First-principles data

crystal & symmetry & case & theory & remark & surface energy [J/m2] & measured \\
\hline
LaSb & P4/mmm & (110) surface, 17.5 Å film & r²SCAN & - & 0.71 & - \\
α-quartz SiO2 & P3221 & (0001) surface, 9.1 Å film & GGA-PBEsol & - & 2.40 & SiO2 (quartz, P3121): mean surface energy = 0.78 J/m² (powder) \\
NaPoSe2 (001) surface & I41/amd, tetragonal & 11.9 Å film & GGA-PBEsol & - & 0.34 & - \\
BaMg2AuAg intermetallic & I4mm, tetragonal & (100) surface plane, 6.7 Å film & r²SCAN & - & 0.72 & - \\
MnZnF4 (manganese zinc fluoride) & P21/c, monoclinic & (010) surface plane, 4.8 Å film & GGA-PBEsol & not the ground state & 0.49 & - \\
V6Mo intermetallic & C2/m, monoclinic & (100) surface plane, 13.3 Å film & GGA-PBEsol & - & 3.12 & - \\
In3GaAs2Sb2 (100) surface & C2/m, monoclinic & 13.4 Å film & PET-MAD-S 1.6 (machine-learned potential) & - & 0.34 & - \\
ScNbC2 (scandium niobium carbide) & P63/mmc, hexagonal & (11-20) surface plane, 4.8 Å film & BLYP & doubtful: it includes the strain energy of another functional's geometry & 2.51 & - \\
Au5Ag2 intermetallic & C2/c, monoclinic & (110) surface plane, 9.3 Å film & MACE-MPA-0 (machine-learned potential) & - & 0.78 & - \\
AlSb & P42/mnm & (100) surface, 11.2 Å film & LDA & doubtful: it includes the strain energy of another functional's geometry & 0.45 & - \\
HfCoSi2 & Cmcm & (001) surface, 13.6 Å film & r²SCAN+rVV10 & - & 1.93 & - \\
MgNi2Si2 (magnesium nickel silicide) & I4/mmm, tetragonal & (100) surface plane, 9.5 Å film & HSE & doubtful: it includes the strain energy of another functional's geometry & 1.37 & - \\
Ba2AuN (barium gold nitride) & R-3m, rhombohedral & (11-20) surface plane, 10.0 Å film & HSE12s+SOC & doubtful: it includes the strain energy of another functional's geometry & 0.45 & - \\
Sc3AuAl2 intermetallic & P4/mmm, tetragonal & (110) surface plane, 9.6 Å film & r²SCAN & - & 1.35 & - \\
NbV4Mn5 intermetallic & P4/mmm, tetragonal & (101) surface plane, 11.3 Å film & GGA-PBEsol & doubtful: the cells may be in different spin or electronic states, so their differences needn't come from the stated change & 3.58 & - \\
SrIn2I4 (strontium indium iodide) & C2/m, monoclinic & (100) surface plane, 18.2 Å film & r²SCAN & - & 0.05 & - \\
InGeI3 & Cmcm & (110) surface, 8.3 Å film & LDA & doubtful: it includes the strain energy of another functional's geometry & 0.21 & - \\
MgZn2Te3 & C2221 & (110) surface, 5.9 Å film & r²SCAN+rVV10+SOC & doubtful: it includes the strain energy of another functional's geometry & 0.44 & - \\
InCrO3 & Pnma & (001) surface, 10.3 Å film & r²SCAN & not the ground state & 1.71 & - \\
ZrAuIn & P63mc & (11-20) surface, 6.9 Å film & LDA & doubtful: it includes the strain energy of another functional's geometry & 1.84 & - \\
Ti2CuAl intermetallic & P21/m, monoclinic & (001) surface plane, 15.0 Å film & EAM (force field) & - & 1.62 & - \\
Mn2Rh6B (manganese rhodium boride) & Fm-3m, cubic & (111) surface plane, 4.5 Å film & r²SCAN+rVV10 & doubtful: it includes the strain energy of another functional's geometry & 2.45 & - \\
Hf4AlP (hafnium aluminum phosphide) & I422, tetragonal & (100) surface plane, 9.8 Å film & MACE-MPA-0 (machine-learned potential) & - & 2.03 & - \\
HfTaNiSi2 (hafnium tantalum nickel silicide) & C2/m, monoclinic & (010) surface plane, 7.6 Å film & SOGGA & doubtful: it includes the strain energy of another functional's geometry & 2.78 & - \\
KGaPo2 & I4/mcm & (100) surface, 8.7 Å film & PET-MAD-S 1.6 (machine-learned potential) & - & 0.26 & - \\
Ru2Ir3Co2 intermetallic & C2/m, monoclinic & (100) surface plane, 8.7 Å film & GGA-PBEsol & - & 2.86 & - \\
Cd3HgS2Te2 (11-20) surface & P3m1, trigonal & 6.5 Å film & r²SCAN & - & 0.23 & - \\
Hf6ZnSn2 intermetallic & P-62m, hexagonal & (10-10) surface plane, 19.8 Å film & GGA-PBEsol & - & 1.97 & - \\
MgZrZn2 intermetallic & P4/mmm, tetragonal & (110) surface plane, 10.9 Å film & LDA & doubtful: it includes the strain energy of another functional's geometry & 1.43 & - \\
SrZnCl4 (strontium zinc chloride) & I41/a, tetragonal & (001) surface plane, 10.7 Å film & HSE & - & 0.17 & - \\
RbAuTe (rubidium gold telluride) & P63/mmc, hexagonal & (11-20) surface plane, 4.7 Å film & HSE & doubtful: it includes the strain energy of another functional's geometry & 0.12 & - \\
TiRuRhZn intermetallic & P4mm, tetragonal & (110) surface plane, 8.6 Å film & PET-MAD-S 1.6 (machine-learned potential) & - & 2.23 & - \\